(110) Hf3Zr2C5 surface (space group I4/mmm, no. 139), 9.3 Å thick by vdW-DF3-opt1 (remark: doubtful: it includes the strain energy of another functional's geometry) -> surface formation energy 2.0 J/m^2
Au2Al (space group Fm-3m), (110) surface, 17.0 Å film by r2SCAN -> electronic density of states near the Fermi level (within about 0.2 eV) 0.337 states/eV per atom
(110) TaRu3Al2 surface (space group P4/mmm, no. 123), 4.3 Å thick by mBEEF -> E_vac − EF 4.8 eV
MgPd9Cu2 (space group P4/mmm, no. 123), silver at the copper position, substitution level 1/8 by HSE06 -> electronic density of states near the Fermi level (within about 0.4 eV) 0.647 states/eV per atom
YIrO4 (space group P21/c), S substituting for O (site 1 of 4), 1 in 32 by PBEsol -> electronic density of states near the Fermi level (within about 0.4 eV) 0.603 states/eV per atom
Li2ZnSiSeSTe2 (space group P1, no. 1) by LDA (remark: doubtful: it includes the strain energy of another functional's geometry) -> Li2ZnSiSe2Te2–Li2ZnSiS2Te2 mixing energy (C2 endmembers as reference) 1.466 meV per atom
Ti2Ni12AlGa (space group I4/mmm, no. 139) by HSE06 -> calculated bandgap 0.0 eV
Nb8N (space group P4_2/mnm, no. 136), carbon at the nitrogen position, substitution level 1/4 by HSE06 -> electronic density of states near the Fermi level (within about 0.4 eV) 0.718 states/eV per atom